First-principles data

At the DFT (PBEsol) level, NiPt₁₂Re₃ (P4/mmm) shows a density of states within about 0.4 eV of the Fermi energy of 1.239 states/eV per atom, a near-EF spin polarization of -4.11 % and a maximum atom-resolved spin moment of 0.455 μ_B.

According to revTPSS, vanadium(II) oxide (VO) (P6₃mc) has a density of states within about 0.4 eV of the Fermi energy of 1.024 states/eV per atom and a relative energy vs. the R3̄m polymorph of 74.10 meV atom⁻¹.

According to DFT (r2SCAN), Co₆Ge₄Si₂Zr (P6̄m2) ((0001) biaxial strain, ε = +1%) has a density of states within about 0.4 eV of the Fermi energy of 0.569 states/eV per atom, an E(ε) − E(0) of 2.644 meV atom⁻¹ and an average in-plane normal stress (+ tensile, − compressive) of 3.454 GPa.

At the DFT (r2SCAN) level, Fe5PdNi6 (Cmmm) (-4.5% uniaxial strain along [100]) shows a density of states within about 0.4 eV of the Fermi energy of 0.646 states/eV per atom, a near-EF spin polarization of -57.57 % and a maximum atom-resolved spin moment of 3.002 μ_B.

According to r2SCAN+D3(BJ), titanium(IV) selenide (TiSe₂) (Pa3̄) has a density of states within about 0.4 eV of the Fermi energy of 0.764 states/eV per atom, a G_Hill of 39.67 GPa, a Hill-averaged Young's modulus of 104.6 GPa, an energy relative to the 1T phase of 312.1 meV atom⁻¹, a polycrystalline Poisson's ratio ν (Hill average) of 0.318 and a vL (polycrystal) of 5.189 km/s.

At the AM05 level, Co₃Ru₂Si₁₀ (R3̄m) (under 5 GPa pressure) shows a density of states within about 0.4 eV of the Fermi energy of 0.344 states/eV per atom.

At the DFT (r2SCAN) level, Hf3ZrPd4Ge4 (Cm) (-0.5% uniaxial strain along [100]) shows a density of states within about 0.4 eV of the Fermi energy of 0.240 states/eV per atom, an E(ε) − E(0) of 0.236 meV atom⁻¹ and a uniaxial stress (+ tensile, − compressive) of -0.858 GPa.

At the DFT (r2SCAN) level, CoNb₁₅ (Cmmm) (+1.6% uniaxial strain parallel to [010]) shows a density of states within about 0.4 eV of the Fermi energy of 1.125 states/eV per atom, an E(ε) − E(0) of 1.145 meV atom⁻¹ and a uniaxial stress (+ tensile, − compressive) of 1.413 GPa.

According to r2SCAN+D3(BJ), MnIrO4 (Pmc21) (remark: doubtful) has a density of states within about 0.4 eV of the Fermi energy of 0.367 states/eV per atom and a maximum atom-resolved spin moment of 3.057 μ_B.

At the DFT (r2SCAN) level, As₃HfNi₄PTiZr (Pm) ((001) biaxial strain, ε = -1%) (remark: doubtful: the average over energy may be far from the value at the Fermi level itself, and can even change the other way) shows a density of states within about 0.4 eV of the Fermi energy of 0.366 states/eV per atom.

According to hybrid DFT (HSE06), CuFe₃Pt₁₂ (P4/mmm) (remark: not the ground state) has a density of states within about 0.4 eV of the Fermi energy of 0.440 states/eV per atom, a near-EF spin polarization of -4.00 % and a maximum atom-resolved spin moment of 3.828 μ_B.

According to vdW-DF3-opt1, BiIn₂Se (Fd3̄m) has a density of states within about 0.4 eV of the Fermi energy of 0.494 states/eV per atom.

At the DFT (r2SCAN) level, Cu₂TaV₃ (Pm) shows a density of states within about 0.4 eV of the Fermi energy of 0.852 states/eV per atom.

At the mBEEF level, LiRuO3 (R-3c) shows a density of states within about 0.4 eV of the Fermi energy of 0.614 states/eV per atom.

At the MS1 level, W2Mo2P5As3 (Cm) (at 6 GPa) shows a density of states within about 0.4 eV of the Fermi energy of 0.188 states/eV per atom.

According to DFT-LDA, NbO₈TiV₂ (P2/m) (under 7.5 GPa pressure) has a density of states within about 0.4 eV of the Fermi energy of 0.558 states/eV per atom, a near-EF spin polarization of 71.81 % and a maximum atom-resolved spin moment of 1.089 μ_B.